Relaxed structures from a DFT study of these cases:
- C on O's site with added H near the interface of amorphous Al2O3 on amorphous InGaZnO4
- C on O's site near the interface of amorphous Al2O3 on amorphous InGaZnO4

They can include metastable forms and reference structures, such as a clean host or a free molecule. Learned potentials proposed many of the starting structures, and made any amorphous part.

A periodic cell (Al52CGa20In20O157Zn20, charge -2), relaxed in r2SCAN:
270
Lattice="11 0 0 0 11 0 0 0 25.6374" pbc="T T T"
O 7.665 9.539 0.086
O 0.26 9.921 0.239
Ga 7.882 3.654 0.429
In 2.703 4.079 0.541
Zn 6.993 0.24 0.695
Zn 3.546 0.596 0.659
O 5.731 7.46 0.732
O 5.994 3.141 1.117
O 7.711 5.359 1.119
In 3.632 7.665 1.089
O 1.51 7.788 1.129
In 9.346 8.963 1.144
O 4.028 5.504 1.302
In 0.08 6.254 1.334
Ga 5.9 5.685 1.354
Zn 0.093 2.971 1.564
O 9.193 3.094 1.621
O 3.309 9.912 1.631
O 0.374 1.026 1.722
O 3.148 2.267 1.661
Zn 1.418 9.666 1.857
O 1.111 4.498 2.226
O 5.818 0.277 2.372
O 8.734 10.743 2.447
C 9.611 7.376 2.548
Ga 5.782 2.115 2.564
Zn 8.406 5.889 2.938
Ga 10.354 0.336 3.072
O 4.326 7.822 3.142
O 6.293 5.767 3.226
Ga 2.858 2.077 3.456
Zn 8.845 2.938 3.508
O 0.394 9.801 3.54
In 4.284 9.961 3.51
O 7.16 2.123 3.811
O 4.623 2.723 3.911
O 1.156 6.773 3.856
Ga 1.41 4.928 4.03
Ga 10.692 7.964 4.026
Zn 4.987 4.735 4.144
O 2.932 0.435 4.224
In 7.408 10.963 4.154
O 9.292 4.587 4.334
Zn 2.953 7.195 4.338
O 1.669 3.044 4.422
O 10.101 1.518 4.484
In 6.055 7.47 4.484
O 5.993 9.524 4.617
O 3.225 5.228 4.688
Zn 1.593 10.229 5.023
O 2.975 8.916 5.216
O 7.831 6.993 5.406
Ga 5.729 2.436 5.528
O 8.776 10.084 5.535
Zn 0.092 3.009 5.642
O 6.168 4.226 5.675
O 10.743 8.209 5.879
O 6.678 0.97 5.998
O 0.843 4.904 5.95
In 8.291 5.05 6.051
O 4.986 6.854 6.22
In 2.783 4.051 6.446
In 9.776 0.595 6.477
O 4.144 2.332 6.619
Zn 0.324 6.543 6.755
In 8.749 8.306 6.756
O 0.843 10.798 6.751
In 3.84 8.332 7.018
Zn 2.728 0.928 7.089
O 9.735 2.657 7.061
O 1.49 2.525 7.198
Zn 5.655 5.405 7.402
O 4.188 10.433 7.378
O 9.508 6.314 7.516
O 1.77 7.667 7.667
In 6.355 10.856 7.69
Ga 0.789 9.265 7.81
O 7.455 4.469 7.889
O 7.083 8.898 7.941
O 3.999 4.51 8.11
O 8.449 0.447 8.164
In 8.085 2.571 8.527
Ga 4.399 2.699 8.571
O 10.11 9.056 8.632
O 6.071 1.883 8.669
In 0.246 3.051 8.797
O 3.294 1.19 9.144
Zn 8.604 5.514 9.09
O 4.182 8.365 9.13
O 5.896 6.142 9.282
O 1.919 9.774 9.311
Ga 3.86 10.258 9.273
O 10.904 1.163 9.631
Zn 2.224 7.664 9.639
O 9.462 3.799 9.684
In 6.286 8.158 9.707
O 5.642 10.437 9.949
O 1.703 3.882 10.017
In 9.328 10.929 10.003
Zn 1.603 0.507 10.1
Ga 9.977 7.898 10.137
Ga 4.644 5.266 10.278
O 8.313 7.065 10.266
O 4.548 3.392 10.414
O 0.478 6.937 10.422
Zn 6.087 1.341 10.589
O 8.041 1.515 10.61
O 3.169 6.388 10.761
Ga 2.88 2.97 11.198
O 9.748 9.369 11.304
In 1.216 5.31 11.593
O 2.179 1.359 11.698
In 9.225 2.832 11.709
O 3.38 9.332 11.805
O 5.417 5.899 11.992
Zn 7.504 6.246 11.965
Ga 4.216 7.476 11.959
O 5.896 8.449 11.965
O 5.181 1.229 12.264
O 10.982 3.657 12.261
Zn 5.043 10.315 12.264
O 8.121 4.504 12.378
O 2.832 4.198 12.546
O 10.121 1.047 12.763
Ga 0.944 1.239 13.036
Ga 9.801 8.921 13.097
O 8.309 7.729 13.215
Ga 2.305 9.111 13.312
Zn 4.364 4.864 13.398
O 0.556 8.271 13.407
O 3.259 7.338 13.496
O 0.594 5.603 13.632
Ga 5.925 2.018 13.7
O 7.778 2.157 13.771
Ga 6.7 8.43 13.756
O 1.544 10.732 13.914
O 5.88 3.828 14.022
Al 0.089 3.977 14.047
Al 7.766 4.03 14.037
O 6.272 10.185 14.038
O 1.015 2.492 14.328
Al 0.664 6.976 14.633
O 9.502 9.919 14.589
In 9.318 1.052 14.774
O 9.456 3.777 14.815
O 7.484 5.562 15
O 3.135 9.216 15.096
O 5.746 7.585 15.197
O 4.139 5.677 15.323
Al 3.662 7.489 15.307
O 5.329 1.429 15.387
O 10.224 7.226 15.599
Al 6.201 10.906 15.649
O 1.99 6.763 15.73
Al 1.969 10.419 15.655
O 3.089 3.387 15.825
Al 5.844 5.656 15.789
Al 8.655 6.475 16.018
Al 1.424 2.505 16.073
O 0.683 4.253 16.059
Al 2.467 5.036 16.066
Al 9.843 8.962 16.057
O 7.843 0.279 16.206
O 2.264 0.985 16.304
O 8.195 8.229 16.326
Al 4.607 2.742 16.413
O 0.479 9.654 16.366
O 10.551 1.858 16.452
Al 9.838 3.561 16.641
O 5.761 4.08 16.762
O 5.537 9.724 16.762
Al 6.523 8.193 16.902
O 8.088 2.781 17.198
O 8.942 5.125 17.15
O 6.674 6.366 17.327
O 3.974 7.637 17.274
Al 7.309 4.301 17.591
O 2.733 10.138 17.671
Al 7.903 1.131 17.755
O 2.535 5.195 17.837
Al 4.197 9.288 17.82
O 4.294 1.923 17.925
O 1.548 2.575 18.048
Al 2.636 1.038 18.142
Al 0.992 9.568 18.081
Al 2.743 6.858 18.322
O 10.319 3.496 18.473
O 1.377 7.925 18.529
O 10.191 9.076 18.544
O 6.485 0.511 18.608
Al 10.89 1.781 18.631
Al 1.167 4.297 18.631
O 9.33 0.798 18.732
O 6.771 8.48 18.671
O 0.877 0.203 18.807
O 0.118 5.729 18.849
Al 7.218 6.767 19.115
Al 9.474 5.013 19.231
O 7.503 4.704 19.297
O 8.952 6.803 19.332
Al 10.705 7.413 19.263
Al 5.116 1.476 19.459
O 4.558 9.308 19.59
Al 9.481 10.288 19.641
Al 6.386 9.932 19.766
O 3.334 0.848 19.868
O 3.446 6.726 19.937
O 5.917 6.343 20.244
O 1.878 4.253 20.333
O 0.448 1.923 20.429
O 5.991 2.767 20.419
O 7.993 10.168 20.482
Al 0.983 0.2 20.705
Al 6.163 4.592 20.732
Al 4.855 7.734 20.703
O 5.558 0.3 20.834
O 2.055 9.736 20.796
O 9.841 4.638 20.943
Al 3.755 10.422 20.942
O 0.135 7.447 20.98
Al 2.96 5.468 21.068
O 10.449 10.368 21.061
O 6.242 8.714 21.381
Al 1.29 3.009 21.474
O 4.388 4.551 21.625
Al 6.607 1.602 21.799
Al 0.097 5.764 21.835
Al 1.671 8.18 21.763
O 3.65 8.283 21.962
Al 7.591 9.584 22.112
O 8.23 2.33 22.237
O 7.217 4.919 22.161
O 1.869 6.315 22.165
O 2.695 2.414 22.425
Al 8.858 4.208 22.386
O 1.01 0.468 22.498
O 0.584 4.055 22.677
O 3.851 10.905 22.74
O 6.968 0.063 22.936
Al 4.124 3.32 22.882
Al 10.604 10.241 22.86
O 9.774 5.935 23.035
O 9.06 9.039 22.95
O 5.519 2.245 23.065
O 0.798 8.894 23.239
Al 2.468 0.845 23.293
O 5.046 6.468 23.584
Al 4.172 7.942 23.604
Al 6.562 5.681 23.655
Al 5.352 10.874 23.715
Al 9.289 7.436 23.765
Al 8.784 1.792 23.87
O 10.024 0.53 24.131
O 9.365 3.548 24.094
O 7.585 7.092 24.204
O 5.409 9.146 24.169
Al 0.107 3.952 24.353
O 3.991 3.411 24.646
O 6.622 4.244 24.655
O 2.857 8.103 24.727
Al 5.697 2.65 24.938
O 2.146 0.531 24.953
Al 1.052 8.427 24.997
O 10.362 7.625 25.143
Al 6.619 8.275 25.134
O 5.206 0.811 25.226
O 7.589 1.848 25.197
O 0.573 2.553 25.299
O 0.96 5.147 25.333
Al 0.429 0.733 25.488

A periodic cell (Al52CGa20In20O157Zn20, charge -2), relaxed in r2SCAN:
270
Lattice="11 0 0 0 11 0 0 0 25.6374" pbc="T T T"
O 7.627 9.514 0.11
O 0.26 9.916 0.229
Ga 7.98 3.709 0.283
In 2.636 4.024 0.534
O 5.679 7.346 0.63
Zn 6.973 0.225 0.718
Zn 3.534 0.591 0.674
O 7.679 5.408 0.934
O 5.931 3.251 1.117
In 3.623 7.629 1.077
O 1.499 7.777 1.113
In 9.366 8.98 1.104
Ga 5.82 5.498 1.195
O 3.947 5.464 1.268
In 0.091 6.231 1.365
Zn 0.071 2.951 1.602
O 9.185 3.217 1.619
O 3.312 9.897 1.627
O 0.328 1.015 1.713
O 3.109 2.248 1.683
Zn 1.423 9.647 1.851
O 1.097 4.476 2.243
O 5.804 0.325 2.366
O 8.719 10.729 2.414
Ga 5.785 2.165 2.545
C 9.627 7.387 2.521
Zn 8.188 6.162 2.643
Ga 10.338 0.302 3.077
O 6.285 5.743 3.099
O 4.327 7.81 3.121
Ga 2.848 2.087 3.49
Zn 8.849 3.011 3.499
O 0.395 9.773 3.524
In 4.279 9.961 3.508
O 7.179 2.161 3.77
O 1.147 6.757 3.812
O 4.624 2.731 3.909
Ga 10.681 7.943 4.023
Zn 5 4.744 4.105
Ga 1.414 4.92 4.057
In 7.416 10.988 4.139
O 2.925 0.43 4.232
Zn 2.945 7.184 4.319
In 6.042 7.448 4.446
O 10.079 1.464 4.474
O 1.661 3.051 4.465
O 9.608 4.33 4.625
O 6.015 9.511 4.556
O 3.248 5.231 4.665
Zn 1.586 10.209 5.025
O 2.984 8.902 5.195
O 7.848 6.973 5.323
Ga 5.746 2.461 5.516
O 8.766 10.082 5.523
Zn 10.974 3.144 5.611
O 6.209 4.253 5.619
O 10.73 8.196 5.853
O 6.681 0.979 5.967
O 0.943 4.972 6.021
In 8.317 5.062 6.022
O 5.012 6.86 6.208
In 9.807 0.584 6.459
In 2.803 4.053 6.462
O 4.185 2.352 6.623
In 8.738 8.3 6.717
Zn 0.332 6.578 6.792
O 0.858 10.786 6.755
In 3.854 8.336 7.005
Zn 2.748 0.948 7.083
O 9.791 2.599 7.131
O 1.535 2.525 7.22
Zn 5.687 5.411 7.391
O 4.198 10.44 7.358
O 9.491 6.346 7.507
O 1.78 7.709 7.677
In 6.38 10.86 7.669
O 7.473 4.457 7.858
O 7.075 8.881 7.899
Ga 0.817 9.305 7.871
O 4.045 4.519 8.122
O 8.461 0.425 8.152
In 8.115 2.565 8.526
Ga 4.43 2.702 8.582
O 6.099 1.881 8.668
O 10.13 9.068 8.652
In 0.273 3.037 8.798
Zn 8.598 5.515 9.078
O 4.198 8.369 9.114
O 3.333 1.188 9.155
O 5.932 6.148 9.275
O 1.95 9.793 9.347
Ga 3.89 10.267 9.257
Zn 2.25 7.671 9.646
O 10.93 1.168 9.687
O 9.478 3.813 9.684
In 6.306 8.169 9.696
O 5.68 10.426 9.92
O 1.721 3.886 10.027
In 9.352 10.919 9.99
Zn 1.643 0.529 10.129
Ga 9.991 7.898 10.148
Ga 4.663 5.272 10.256
O 8.326 7.067 10.266
O 4.568 3.4 10.423
O 0.499 6.944 10.427
Zn 6.12 1.317 10.586
O 8.069 1.508 10.604
O 3.193 6.391 10.757
Ga 2.901 2.986 11.211
O 9.755 9.368 11.315
In 1.224 5.312 11.598
O 2.215 1.374 11.729
In 9.248 2.833 11.696
O 3.392 9.331 11.819
O 5.436 5.902 11.985
Zn 7.517 6.239 11.96
Ga 4.233 7.475 11.963
O 5.907 8.456 11.965
O 5.208 1.221 12.258
O 0.001 3.651 12.266
Zn 5.044 10.313 12.29
O 8.139 4.499 12.382
O 2.839 4.213 12.56
O 10.131 1.055 12.782
Ga 0.955 1.246 13.046
Ga 9.806 8.921 13.105
O 8.317 7.723 13.223
Ga 2.31 9.106 13.319
Zn 4.379 4.878 13.393
O 0.561 8.269 13.42
O 3.271 7.333 13.5
O 0.588 5.603 13.639
Ga 5.928 2.02 13.701
O 7.778 2.154 13.786
Ga 6.706 8.424 13.756
O 1.55 10.732 13.92
O 5.885 3.83 14.019
Al 0.093 3.974 14.049
Al 7.774 4.025 14.038
O 6.272 10.178 14.045
O 1.019 2.494 14.345
Al 0.664 6.972 14.644
O 9.503 9.916 14.598
In 9.318 1.05 14.781
O 9.463 3.773 14.822
O 7.488 5.554 15.007
O 3.134 9.21 15.106
O 5.748 7.581 15.199
O 4.14 5.673 15.333
Al 3.664 7.483 15.312
O 5.324 1.426 15.388
O 10.226 7.223 15.613
O 1.992 6.758 15.737
Al 1.968 10.416 15.66
Al 6.197 10.903 15.651
O 3.089 3.385 15.842
Al 5.846 5.649 15.79
Al 8.656 6.473 16.022
Al 1.428 2.505 16.087
O 0.685 4.252 16.083
Al 2.472 5.034 16.081
Al 9.844 8.96 16.065
O 7.837 0.275 16.212
O 2.264 0.981 16.316
O 8.195 8.226 16.332
Al 4.604 2.734 16.423
O 0.48 9.651 16.374
O 10.554 1.854 16.471
Al 9.842 3.561 16.646
O 5.759 4.074 16.764
O 5.532 9.721 16.765
Al 6.52 8.191 16.902
O 8.087 2.775 17.202
O 8.939 5.121 17.157
O 6.67 6.364 17.328
O 3.973 7.632 17.287
Al 7.306 4.293 17.588
O 2.732 10.133 17.684
Al 7.892 1.126 17.759
Al 4.197 9.284 17.827
O 4.291 1.917 17.937
O 2.536 5.193 17.857
O 1.548 2.573 18.063
Al 0.994 9.566 18.09
Al 2.633 1.031 18.155
Al 2.743 6.857 18.339
O 10.314 3.494 18.479
O 1.374 7.921 18.541
O 10.186 9.073 18.547
O 6.477 0.502 18.618
Al 10.88 1.776 18.619
Al 1.155 4.296 18.633
O 9.319 0.793 18.736
O 6.766 8.48 18.673
O 0.87 0.204 18.809
O 0.107 5.73 18.842
Al 7.207 6.766 19.111
Al 9.463 5.014 19.22
O 7.491 4.699 19.294
O 8.941 6.802 19.329
Al 10.695 7.41 19.26
Al 5.107 1.459 19.471
O 4.555 9.301 19.599
Al 9.469 10.283 19.642
Al 6.378 9.926 19.774
O 3.335 0.831 19.881
O 3.433 6.725 19.965
O 5.906 6.34 20.24
O 0.424 1.919 20.43
O 5.992 2.757 20.422
O 1.838 4.263 20.355
O 7.984 10.163 20.49
Al 0.962 0.203 20.707
Al 6.155 4.585 20.715
Al 4.85 7.726 20.724
O 2.02 9.737 20.787
O 5.562 0.292 20.854
O 9.824 4.647 20.935
O 0.118 7.439 20.982
Al 3.732 10.389 20.96
Al 2.946 5.459 21.083
O 10.43 10.37 21.065
O 6.236 8.711 21.395
Al 1.249 3.006 21.483
O 4.375 4.524 21.613
Al 6.603 1.607 21.796
Al 0.079 5.76 21.83
Al 1.649 8.181 21.757
O 3.628 8.345 21.946
O 7.208 4.918 22.142
Al 7.581 9.588 22.122
O 1.852 6.308 22.179
O 8.228 2.351 22.255
O 2.66 2.421 22.427
Al 8.849 4.223 22.385
O 0.988 0.467 22.507
O 0.499 4.022 22.691
O 3.834 10.921 22.75
Al 4.108 3.301 22.875
Al 10.59 10.238 22.861
O 6.99 0.084 22.959
O 9.752 5.923 23.037
O 9.053 9.047 22.955
O 5.501 2.219 23.071
O 0.784 8.891 23.234
Al 2.446 0.852 23.299
O 5.014 6.508 23.451
Al 6.518 5.711 23.597
Al 4.155 7.987 23.587
Al 5.345 10.916 23.717
Al 9.267 7.435 23.754
Al 8.732 1.759 23.876
O 9.999 0.533 24.144
O 7.551 7.111 24.146
O 9.291 3.568 24.177
O 5.395 9.177 24.17
Al 0.063 3.957 24.378
O 3.95 3.39 24.638
O 6.527 4.279 24.617
O 2.844 8.104 24.716
O 2.132 0.545 24.962
Al 5.663 2.671 24.954
Al 1.04 8.412 24.987
O 10.338 7.63 25.131
Al 6.588 8.263 25.122
O 5.196 0.829 25.247
O 7.554 1.879 25.22
O 0.554 2.561 25.313
O 0.922 5.151 25.337
Al 0.416 0.735 25.494

A periodic cell (Al52CGa20In20O157Zn20, charge -2), relaxed in r2SCAN:
270
Lattice="11 0 0 0 11 0 0 0 25.6374" pbc="T T T"
O 0.332 9.945 0.162
Ga 7.946 3.502 0.317
In 2.697 3.94 0.494
Zn 3.554 0.483 0.708
O 5.795 7.4 0.708
Zn 7.017 0.131 0.919
O 6.007 3.074 1.016
In 9.394 9.059 1.039
Ga 5.785 5.553 1.107
In 3.655 7.655 1.081
O 1.497 7.808 1.103
O 3.936 5.483 1.171
In 0.339 6.13 1.199
Zn 0.002 2.942 1.561
O 9.13 3.363 1.629
O 3.276 9.816 1.642
O 0.241 1.022 1.662
O 3.206 2.19 1.66
O 9.415 6.239 1.807
Zn 1.373 9.663 1.874
O 1.175 4.374 2.119
O 5.662 0.278 2.348
O 8.602 10.838 2.344
Ga 5.686 2.125 2.537
C 9.193 7.528 2.532
O 6.373 5.48 2.882
Ga 10.245 0.337 3.052
O 4.304 7.716 3.125
Zn 8.261 5.951 3.447
Ga 2.801 2.05 3.465
Zn 8.776 2.976 3.54
O 0.993 6.679 3.544
O 0.276 9.794 3.481
In 4.184 9.911 3.565
O 7.129 2.098 3.681
O 4.557 2.725 3.897
Ga 10.558 7.924 3.909
Ga 1.359 4.868 3.962
Zn 4.995 4.75 4.062
O 2.802 0.386 4.178
Zn 2.801 7.139 4.24
In 7.321 10.971 4.156
O 10.01 1.538 4.426
O 1.555 3.012 4.362
O 9.334 4.562 4.417
In 5.994 7.424 4.431
O 3.183 5.212 4.563
O 5.933 9.481 4.581
Zn 1.452 10.178 5.032
O 2.848 8.846 5.114
O 7.744 6.795 5.342
O 8.723 10.079 5.465
Ga 5.604 2.466 5.551
O 6.148 4.229 5.609
Zn 0.027 3.065 5.658
O 10.64 8.116 5.735
O 6.544 0.973 5.923
O 0.844 4.987 5.873
In 8.334 4.865 6.198
O 4.902 6.842 6.161
In 9.693 0.633 6.438
In 2.73 4.141 6.456
O 4.024 2.376 6.598
In 8.675 8.258 6.667
Zn 0.265 6.577 6.777
O 0.769 10.811 6.753
O 9.55 2.78 6.964
In 3.757 8.341 6.963
Zn 2.602 0.977 7.091
O 1.374 2.61 7.185
O 4.077 10.449 7.325
Zn 5.614 5.466 7.396
O 9.439 6.297 7.513
In 6.28 10.856 7.641
O 1.685 7.734 7.659
O 7.007 8.882 7.839
Ga 0.748 9.35 7.924
O 7.316 4.465 7.967
O 8.377 0.47 8.114
O 3.97 4.545 8.101
O 5.987 1.863 8.625
In 8.01 2.565 8.56
Ga 4.337 2.728 8.563
O 10.049 9.059 8.648
In 0.196 3.117 8.842
O 3.208 1.235 9.118
Zn 8.502 5.543 9.126
O 4.115 8.386 9.078
Ga 3.788 10.285 9.234
O 5.867 6.2 9.284
O 1.871 9.828 9.386
Zn 2.224 7.669 9.634
O 10.812 1.213 9.652
O 9.387 3.822 9.683
In 6.255 8.219 9.68
O 5.558 10.448 9.935
O 1.711 3.907 10.025
In 9.255 10.894 9.961
Zn 1.524 0.581 10.128
Ga 9.965 7.909 10.176
Ga 4.661 5.288 10.3
O 8.291 7.091 10.3
O 4.551 3.408 10.406
O 0.488 6.96 10.443
Zn 6.02 1.346 10.568
O 7.98 1.509 10.612
O 3.18 6.407 10.781
Ga 2.883 2.99 11.198
O 9.787 9.386 11.347
In 1.258 5.353 11.602
O 2.166 1.393 11.726
In 9.184 2.827 11.684
O 3.368 9.327 11.835
O 5.428 5.907 12.014
Zn 7.506 6.254 11.979
Ga 4.221 7.491 11.986
O 5.886 8.474 12.003
O 10.945 3.712 12.183
O 5.177 1.239 12.288
Zn 5.03 10.326 12.258
O 8.131 4.512 12.427
O 2.843 4.209 12.555
O 10.132 1.129 12.833
Ga 0.959 1.282 13.086
Ga 9.806 8.908 13.125
O 8.314 7.717 13.265
Ga 2.295 9.109 13.325
Zn 4.374 4.873 13.41
O 3.263 7.327 13.527
O 0.568 8.254 13.457
Ga 5.934 2.024 13.716
O 0.659 5.568 13.71
O 7.785 2.178 13.846
Ga 6.702 8.444 13.769
Al 0.018 3.974 13.924
O 1.534 10.751 13.927
O 5.879 3.834 14.059
Al 7.77 4.038 14.079
O 6.3 10.201 14.065
O 1.009 2.59 14.36
O 9.517 9.904 14.629
Al 0.692 6.966 14.681
In 9.319 1.032 14.806
O 9.494 3.849 14.858
O 7.489 5.551 15.066
O 3.143 9.229 15.108
O 5.758 7.591 15.231
Al 3.682 7.502 15.322
O 5.339 1.432 15.41
O 4.149 5.684 15.352
O 10.251 7.213 15.648
Al 1.974 10.432 15.647
Al 6.221 10.916 15.666
O 3.092 3.39 15.849
Al 5.846 5.658 15.827
O 2.012 6.774 15.792
Al 8.684 6.466 16.043
Al 1.42 2.524 16.11
Al 2.509 5.047 16.108
Al 9.861 8.952 16.1
O 7.858 0.279 16.243
O 2.264 0.994 16.307
Al 4.616 2.745 16.422
O 0.725 4.26 16.374
O 8.214 8.207 16.377
O 0.51 9.647 16.375
O 10.556 1.865 16.463
Al 9.863 3.572 16.679
O 5.756 4.08 16.8
O 5.571 9.74 16.795
Al 6.53 8.187 16.924
O 8.091 2.798 17.226
O 8.946 5.133 17.213
O 4.007 7.668 17.289
O 6.652 6.36 17.384
Al 7.3 4.311 17.627
O 2.765 10.16 17.702
Al 7.925 1.147 17.775
Al 4.229 9.312 17.838
O 4.308 1.917 17.937
O 2.627 5.207 17.878
Al 2.652 1.039 18.145
O 1.564 2.536 18.094
Al 1.025 9.566 18.079
Al 2.779 6.878 18.319
O 10.31 3.48 18.522
Al 1.156 4.312 18.49
O 10.205 9.069 18.521
O 6.51 0.532 18.642
O 1.408 7.934 18.564
O 9.35 0.803 18.75
Al 10.912 1.782 18.669
O 6.768 8.479 18.707
O 0.886 0.181 18.827
O 0.127 5.741 18.839
Al 7.23 6.769 19.144
Al 9.483 5.027 19.207
O 7.49 4.714 19.344
O 8.963 6.819 19.347
Al 10.719 7.416 19.259
Al 5.135 1.501 19.467
O 4.585 9.335 19.62
Al 9.523 10.287 19.632
Al 6.417 9.952 19.778
O 3.339 0.875 19.896
O 3.507 6.741 19.927
O 1.878 4.251 20.286
O 5.992 6.37 20.364
O 0.468 1.892 20.457
O 6.001 2.784 20.456
O 8.034 10.164 20.484
Al 1.034 0.182 20.701
Al 4.886 7.752 20.719
Al 6.187 4.607 20.795
O 2.113 9.718 20.814
O 5.583 0.328 20.852
O 9.797 4.69 20.933
Al 3.786 10.453 20.93
Al 2.973 5.454 21.002
O 0.147 7.445 20.983
O 10.5 10.352 21.049
Al 1.339 3.008 21.432
O 6.252 8.762 21.423
O 4.406 4.567 21.611
Al 1.713 8.146 21.749
Al 6.629 1.608 21.791
Al 0.104 5.749 21.795
O 3.673 8.196 21.998
O 1.877 6.262 22.129
Al 7.652 9.583 22.111
O 8.282 2.312 22.181
O 7.204 4.826 22.343
Al 8.901 4.183 22.382
O 1.07 0.443 22.506
O 2.737 2.454 22.457
O 0.497 3.98 22.613
O 3.895 10.905 22.731
Al 10.665 10.229 22.836
O 7.006 0.063 22.947
Al 4.185 3.36 22.885
O 9.141 9.064 22.93
O 5.625 2.335 23.1
O 9.822 5.915 23.067
O 0.84 8.865 23.219
Al 2.52 0.859 23.292
Al 4.188 7.828 23.623
Al 6.679 5.795 23.743
O 5.077 6.359 23.674
Al 9.384 7.466 23.737
Al 5.386 10.739 23.689
Al 8.775 1.724 23.792
O 10.046 0.531 24.1
O 9.32 3.525 24.134
O 7.653 7.236 24.131
O 5.403 9.053 24.163
Al 0.106 3.939 24.303
O 4.115 3.392 24.661
O 2.88 8.06 24.732
O 2.191 0.6 24.958
Al 5.623 2.371 24.971
Al 1.093 8.437 24.972
O 7.525 1.877 25.076
O 10.419 7.629 25.145
O 5.182 0.654 25.198
O 1.101 5.106 25.163
Al 6.656 8.303 25.15
O 0.56 2.568 25.291
O 6.924 4.917 25.298
Al 0.452 0.749 25.452
O 7.677 9.616 25.622
